Computed values

DD-r2SCANH predicts that Ba replacing Lu (Ba_Lu) (site 2 of 3) in YLuO3 (Cm, #8) (1 out of 6) has a theoretical gap between the highest occupied and lowest unoccupied levels of 3.198 eV, a total magnetic moment per cell of 1 μB and a largest atomic spin magnetic moment of 0.578 μB. DFT-r2SCAN predicts that S substituting for O (site 1 of 2) in Na5InO4 (Pmmn) (1 in 16) has an a of 7.478 Å, a b-axis length of 7.614 Å, a c-axis length of 5.511 Å, a ⟨d⟩ from the doped site to its 6 NNs of 2.626 Å and a relative variation of the volume per atom of 3.152 %. HISS gives a (11-20) slab of MgYAlGe2 (P3m1, #156) (d_slab = 4.2 Å) a theoretical electronic band gap of 1.16 eV. LDA (VWN) predicts that a (001) slab of NbIr2 (I41/amd, #141) (d_slab = 18.0 Å) (remark: doubtful: it includes the strain energy of another functional's geometry) has a surface energy γ of 3.32 J m-2. HISS+SOC predicts that a (010) slab of Cs2BaCd2Se4 (C2/m, #12) (d_slab = 8.9 Å) has a theoretical lowest direct bandgap of 2.215 eV. r2SCANh gives AgCuIn2Te2S2 (Fmm2, #42) (remark: doubtful: it includes the strain energy of another functional's geometry) an alloy formation enthalpy from the I-42m parent compounds AgCuIn2S4 and AgCuIn2Te4 of 42.97 meV per atom. SevenNet-0 (machine-learned potential) predicts that Mo8Co3Ir5 (Fmm2, #42) has a volume per atom of 14.3 Å³/atom. HISS predicts that Ba replacing Sr (Ba_Sr) in LiSr4B3N6 (Im-3m, #229) (1 out of 16) has a theoretical widest band gap in the vicinity of the Fermi level of 3.832 eV and a theoretical gap between the highest occupied and lowest unoccupied levels of 3.832 eV. HISS predicts that a neutral Rh antisite on the Au site (Rh_Au) (14-fold site) in Ca4RhAu3 (R-3m, #166) (calculated in a cell of 32 atoms) has an electronic DOS in a window of about ±0.4 eV centered on the Fermi energy of 0.346 states/eV per atom. optPBE-vdW predicts that Ga2Al10As7PSb4 (Cm) has a volume per atom of 25.7 Å³/atom. DFT-PBEsol predicts that W3Cr (Fm-3m, #225) has an electronic DOS in a window of about ±0.4 eV centered on the Fermi energy of 0.613 states/eV per atom. DFT-HSE06 predicts that MgZn2CdSSeTe2 (P1, #1) has an alloy formation enthalpy from the P-4 parent compounds Zn2Cd2SSeTe2 and Mg2Zn2SSeTe2 of -0.527 meV per atom. DFT-PBEsol gives the (110) surface of RhNi3Al4 (P4/mmm) (4.1 Å film) (remark: doubtful) an electronic DOS in a window of about ±0.2 eV centered on the Fermi energy of 0.709 states/eV per atom. DFT-r2SCAN predicts that Br replacing Te (Br_Te) in Cs2NaLiTe2 (P-4m2, #115) (1 out of 8) has a c-axis length of 8.547 Å, a ⟨d⟩ from the doped site to its 4 NNs of 3.373 Å and a relative variation of the volume per atom of 1.348 %. DFT-HSE06 gives Zr5MnSb2 (I4/mcm, #140) a total magnetic moment per atom of 0.23 Bohr magnetons per atom. DFT-PBEsol predicts that Si replacing P (Si_P) in Al2PBi (I-42d, #122) (1 out of 8) has a substitutional energy of 1.85 eV. DFT-HSE06 predicts that CuGa5O8 (F-43m) has a largest atomic spin magnetic moment of 0.000 μB. r2SCAN+D3(BJ) predicts that Pt4AgPdGe2 (Cm, #8) has a theoretical electronic band gap of 0.00 eV. TM gives a (010) film of Mg3In2Ga (about 14 Å thick ({110} on the underlying tetragonal axes), with Al for the outermost Ga) a theoretical electronic band gap of 0.00 eV. PBEsol+DMFT predicts that V4CoOs3 (Im-3m, #229) has a largest long-lived d-shell local moment in the paramagnetic state of 1.104 μB and a largest instantaneous d-shell magnetic moment of 1.830 μB. DFT-r2SCAN gives the (11-20) surface of Ta2AlC (R3m) (7.7 Å film) a mean distance to the closest neighbouring atom of 2.276 Å, a slab thickness between the outermost nuclei of 6.095 Å and a shortest interatomic distance of 2.045 Å. DFT-r2SCAN predicts that Ba substituting for K in KAcCl4 (P4/mmm) (1 in 4) has an a of 5.022 Å, a c-axis length of 7.354 Å, a ⟨d⟩ from the doped site to its 8 NNs of 3.142 Å and a relative variation of the volume per atom of 0.626 %. DFT-r2SCAN predicts that a (110) film of V2MoPd (about 11 Å thick) has an electronic DOS in a window of about ±0.2 eV centered on the Fermi energy of 1.022 states/eV per atom. BEEF-vdW predicts that a thin (10-10)-oriented layer of Ti2Rh3Cu (slab thickness ca. 7 Å, Miller indices {211} in the underlying cubic lattice, Mn substitution at the outermost Cu positions) has a total magnetic moment per atom of 0.31 Bohr magnetons per atom. optPBE-vdW predicts that Ga replacing Sn (Ga_Sn) in SnH2F2 (P21, #4) (1 out of 6) (remark: doubtful: differences from other cells or methods may come from unequal k-meshes, smearings or other settings) has a largest atomic spin magnetic moment of 0.421 μB. DFT-r2SCAN gives S replacing C (S_C) in Zr2C (C2/m, #12) (1 out of 12) an a of 5.820 Å, a b-axis length of 3.361 Å, a c-axis length of 5.720 Å, a ⟨d⟩ from the doped site to its 6 NNs of 2.473 Å and a relative variation of the volume per atom of 1.205 %. AM05 gives a neutral La antisite on the Ca site (La_Ca) in CaLaCo4 (F-43m, #216) (calculated in a cell of 24 atoms) an electronic DOS in a window of about ±0.4 eV centered on the Fermi energy of 1.389 states/eV per atom, a spin polarization near the Fermi level of -59.02 %, a total magnetic moment per cell of 15.29 μB and a largest atomic spin magnetic moment of 1.141 μB. N12 gives Zn2In2O5 (R3m, #160) (remark: doubtful) a hole effective mass (harmonic mean over directions) of 2.640 m_e. DD-RSH-CAM predicts that Cs6TaNbPo8 (P-43m, #215) has a theoretical electronic band gap of 2.27 eV. DFT (LDA) predicts that the (11-20) surface of 4H-Ag (P63/mmc) (8.6 Å film) (remark: doubtful) has an electronic DOS in a window of about ±0.2 eV centered on the Fermi energy of 0.148 states/eV per atom. r2SCAN+rVV10 gives Fe replacing Ir (Fe_Ir) in IrAg2Zn5 (C2/m, #12) (1 out of 4) (remark: doubtful: it includes the strain energy of another functional's geometry) a substitutional energy of 1.11 eV. DFT (LDA) predicts that Sr2MgBi2 (Cmc21, #36) (remark: doubtful: it includes the strain energy of another functional's geometry) has an E_form of -0.89 eV/atom.